SevenNet-l3i5 (machine-learned potential) gives AuCaSrN (space group Cmcm, No. 63) (remark: without LO-TO splitting) a highest zone-center phonon frequency of 372 cm⁻¹.

PET-OMat-S (machine-learned potential) gives Sb4SSe5 (space group C2/m, No. 12) (remark: without LO-TO splitting) a highest zone-center phonon frequency of 210 cm⁻¹.

PET-OMat-S (machine-learned potential) gives Li4SiGeS6 (space group P1, No. 1) (remark: without LO-TO splitting) a highest zone-center phonon frequency of 568 cm⁻¹.

SevenNet-l3i5 (machine-learned potential) predicts that Cs3SbF6 (space group R3) (remark: without LO-TO splitting) has a highest zone-center phonon frequency of 434 cm⁻¹.

SevenNet-0 (machine-learned potential) gives NbWCo9Cu (space group R3m) (remark: without LO-TO splitting) a highest zone-center phonon frequency of 266 cm⁻¹.

DFT-PBEsol predicts that Co4Pd3Ni2 (space group C2/m) (remark: without LO-TO splitting) has a highest zone-center phonon frequency of 262 cm⁻¹.

DFT-PBEsol predicts that MnPt4Al5 (space group P4/mmm, No. 123) (remark: without LO-TO splitting) has a highest zone-center phonon frequency of 357 cm⁻¹.

MACE-MPA-0 (machine-learned potential) predicts that IrCo3TaW (space group R3m, No. 160) (remark: without LO-TO splitting) has a highest zone-center phonon frequency of 355 cm⁻¹.

MACE-MPA-0 (machine-learned potential) predicts that Al6InAs3Sb4 (space group R3m, No. 160) (remark: without LO-TO splitting) has a highest zone-center phonon frequency of 330 cm⁻¹.

rVV10 predicts that Zr3Se2Te4 (space group P-3m1, No. 164) (remark: without LO-TO splitting) has a highest zone-center phonon frequency of 226 cm⁻¹.

DFT-PBEsol predicts that rock-salt VN (at the lattice parameters of TiN) (remark: without LO-TO splitting) has a highest zone-center phonon frequency of 256 cm⁻¹.

DFT-r2SCAN gives Ga3AuCa (space group I4mm, No. 107) (remark: without LO-TO splitting) a highest zone-center phonon frequency of 218 cm⁻¹.